DFT results

According to r2SCAN+rVV10, NbTaS$_{4}$ (P$\bar{6}$m2, hexagonal) has a K$_{0}$ of 52 GPa.